Calculated properties

Task: estimate the r²SCAN on r²SCAN+rVV10 geometries result for polar orthorhombic Pca2₁ HfO$_2$ with an O vacancy at the 180° domain wall on (010) (same tetragonal distortion in both domains, no polar-layer offset, q = +2, defect at nonpolar parent coordinates (0.25, 0.25, 0.25), 4-coordinate O site, 53 Å² of DW per defect, DW motion without O leaving its cation tetrahedron) (remark: not checked against measurements).
Answer: barrier for the same area of wall without the defect 0.282 eV